{"formula": "polar Pca2₁ HfO2 containing La on 6.25% of cation sites together with compensating O-site vacancies on 1.56% of O sites", "case": "(001) thin film under +2% biaxial strain, one quasirandom Hf30La2O63 supercell", "xc": "r²SCAN+rVV10", "Bader charge of La (average) [e]": 2.15, "Bader charge of Hf (average) [e]": 2.73, "Bader charge of O (average) [e]": -1.37}
{"formula": "hydrogen transfer from adsorbed CH3CH2CH3 to the Si-terminated TiSi(210) surface (b < c < a setting) to form adsorbed CH3CH2CH2", "xc": "r²SCAN+rVV10//rev-vdW-DF2", "remark": "not checked against measurements", "surface reaction energy ΔE, each adsorbate in its own cell [eV]": 0.44}
{"formula": "free-standing HfO2 slab (parent phase: monoclinic P21/c, orientation: (001), cation layers: 6)", "case": "with 1 adsorbed HCl per face in a 26 Å² surface unit cell", "xc": "one-shot HSE06 on r²SCAN+rVV10 orbitals and geometries", "remark": "not checked against measurements; sensitive to the arrangement of H; the k-mesh can miss a band edge", "ionization energy averaged over both surfaces [eV]": 8.25, "electron affinity referenced to the mean vacuum level of the two surfaces [eV]": 2.77, "computed band gap (counting any surface states) [eV]": 5.48}
{"formula": "InGaZnO4", "sg": "P2/m, no. 10", "case": "point defect P_O, Ga and Zn ordered in rows, charge +2, spin 1/2, on the O site with 2 Ga and 2 Zn at a mean 2.03 Å, about C1 symmetry, nucleus: P with 1 O at 1.61 Å, 1 Zn at 2.30 Å and 2 Ga at 2.32 Å, part of the defect and with the most spin", "xc": "DD-PBE0 on HSE06 geometries", "remark": "this charge is never the stable one", "spin density integrated over the atom's Voronoi cell [electrons]": 0.493}
{"formula": "Si(100)-(2×1), with one H on each dimer atom", "case": "H2 adsorbed, 1.18 nm² cell", "xc": "transition-state theory on optB88-vdW//r²SCAN+rVV10", "remark": "not checked against measurements", "log10 of the molecular desorption rate constant in s⁻¹ at 150 °C": 12.6, "log10 of the molecular desorption rate constant in s⁻¹ at 250 °C": 12.6, "log10 of the molecular desorption rate constant in s⁻¹ at 350 °C": 12.6, "log10 of the molecular desorption rate constant in s⁻¹ at 450 °C": 12.5}
{"formula": "aqueous Ge-O scission with HF2⁻ as the etching species (GeCl(OH)2-OGeH3 cluster for GeO2)", "case": "1 M etchant, 3 more waters treated explicitly, associative channel", "xc": "LC-ωPBE-D3(BJ)/SMD//B3LYP-D4", "remark": "this method missed its lab check", "free energy of the pre-reaction complex with respect to the isolated reactants at 25 °C [kJ mol⁻¹]": 13.7, "ΔG‡(TS1) vs. separated reactants (Ge–F formation, 25 °C) [kJ mol⁻¹]": 32.3, "relative free energy ΔG of the adduct IM1 at 25 °C (separated reactants taken as zero) [kJ mol⁻¹]": 7.6, "Gibbs free energy of the second transition state (H transfer) relative to the separated reactants at 25 °C [kJ mol⁻¹]": 27.5, "relative Gibbs energy of the adduct INT2 (25 °C, separated reactants as zero) [kJ mol⁻¹]": 23.0, "free energy at 25 °C of the third activated complex (cleavage of the Ge-O bond) with the separated reactants taken as zero [kJ mol⁻¹]": 33.8}
{"formula": "pair of neutral Zn and Kr atoms in vacuum", "case": "lowest state found, head-on (180° c.m. scattering), c.m. energies", "xc": "scalar-relativistic r²SCAN", "remark": "not checked against measurements", "classical turning point at 1 eV [angstrom]": 2.396, "classical turning point at 3 eV [angstrom]": 2.009, "classical turning point at 10 eV [angstrom]": 1.636, "classical turning point at 30 eV [angstrom]": 1.339, "classical turning point at 100 eV [angstrom]": 1.041, "classical turning point at 300 eV [angstrom]": 0.811}
{"formula": "gaseous FeBr(CO)2", "case": "name: bromodicarbonyliron", "xc": "ωB97X-D3(BJ)", "remark": "a ground state's spin is unsure", "Fe–Br distance [angstrom]": 2.305, "centre-to-ligand Fe–C distance [angstrom]": 1.945, "Br-Fe-C bond angle [°]": 124, "θ(C–Fe–C) [°]": 112}